Compound & Space group & System & Functional & Remark & Result \\
\hline
SrNiSiN & P4/nmm & (100) surface, 3.7 Å film & HSE & doubtful & electron affinity 2.3 eV \\
HfGeO₄ (hafnium germanate) & P4/nbm & - & MACE-MPA-0 (machine-learned potential) & - & heat of formation -2.7 eV/atom \\
layered perovskite Sr₂VO₄ & - & substitutional Cd on the Sr site (Cd_Sr), 1 in every 10 substituted & GGA-PBEsol & - & N(E) within ~0.4 eV of EF 0.287 states/eV per atom; spin polarization P close to the Fermi level 71.02 %; net magnetic moment of the simulation cell (spin only) 4.215 μB; maximum spin magnetic moment on a single atom 0.635 μB \\
CaPt₃B & P6̄m2 & substitutional Ga on the B site (Ga_B), 1 in every 6 substituted & HSE & - & substitutional energy -0.2 eV \\
In₂Ga₄Te₅Se & Cm & - & HSE06+D3(BJ) & - & electron effective mass m* 0.20 m₀ \\
HfPdNi(1 0 0) surface & I4mm & 8.2 Å thick layer & SevenNet-0 (machine-learned potential) & - & γ_surf 1.8 J/m2 \\
A15 Ta₃Au & - & substitutional Nb on the Au site (Nb_Au), 25% Nb substitution & WC & - & N(E) within ~0.4 eV of EF 0.877 states/eV per atom \\
La₂Ir₄ZnGe₃ & P4̄m2 & neutral H interstitial (Hᵢ), supercell of 30 atoms & GGA-PBEsol & doubtful: this method may have relaxed the cell to another structure than the given one & N(E) within ~0.4 eV of EF 0.503 states/eV per atom \\
ScZrP2 & P4/mmm & (110) surface, 5.2 Å film & LDA+SOC & doubtful: it includes the strain energy of another functional's geometry & γ_surf 1.1 J/m2 \\
CaMg₄Sn₃ & P4/mmm & neutral Ca on the Sn site (Ca_Sn) (8-fold site), supercell of 32 atoms & SCAN & - & N(E) within ~0.4 eV of EF 0.340 states/eV per atom \\
WSSe & Pnnm & sheet, 2 layers & mTASK & - & electron effective mass m* 0.29 m₀ \\
CuAg4Au3Al & Cm & - & SG4 & doubtful: it includes the strain energy of another functional's geometry & heat of formation -0.1 eV/atom \\
Cd2Hg2STe3 & R3m & (11-20) surface, 4.5 Å film & r²SCAN & - & electron affinity 3.7 eV \\
SrSc₄Zn₅ & - & (110) film, ~7 Å thick, indexed on the ordered crystal's axes, outermost Sr replaced by Ca & r²SCAN & - & workfunction 3.8 eV \\
BaPdGe₂(112̄0) surface & R3̄m & 12.8 Å thick layer & HSE12s & - & workfunction 3.4 eV \\
Ru₂Ni₃Al₅ & Cmmm & - & GGA-PBEsol & - & heat of formation -0.7 eV/atom \\
WCr4Ga & F-43m & Pb substituting for Ga, 1 in 4 & MS2 & doubtful: it includes the strain energy of another functional's geometry & substitutional energy 2.0 eV \\
SrAu₃Zn₂ & P6/mmm & - & r²SCAN & - & N(E) within ~0.4 eV of EF 0.367 states/eV per atom \\
gamma′-TaCo₃ & - & substitutional Ga on the Co site (Ga_Co), 1 in every 24 substituted & PET-OMat-S (machine-learned potential) & - & substitutional energy -0.1 eV \\
ScSnO₂(112̄0) surface & R3̄m & 6.4 Å thick layer & MACE-MPA-0 (machine-learned potential) & - & γ_surf 0.9 J/m2 \\
TaW₂B₄ & Immm & neutral H interstitial (Hᵢ), supercell of 35 atoms & rev-vdW-DF2 & - & N(E) within ~0.4 eV of EF 0.321 states/eV per atom \\
SrMnZrN3 & - & (110) film, about 9 Å thick (on the ordered crystal's own axes) & HISS & doubtful: this k-mesh is coarse for a metal & ionization energy 3.8 eV \\
CsRbAg₂ZrTe₄ & P2 & neutral Ag on the Zr site (Ag_Zr), supercell of 36 atoms & PBEsol+SOC & doubtful: the moment doesn't fit the electron count, so bands are partly filled on this k-mesh & net magnetic moment of the simulation cell (spin only) 0.536 μB; maximum spin magnetic moment on a single atom 0.045 μB \\
Cu₃Sn & P6₃/mmc & substitutional Pt on the Cu site (Pt_Cu), 16.7% Pt substitution & r²SCAN & - & unit-cell parameter a 5.550 angstrom; lattice parameter c 4.332 angstrom; average bond length at the dopant site (12 nearest neighbors) 2.747 angstrom; relative variation of the volume per atom 3.391 % \\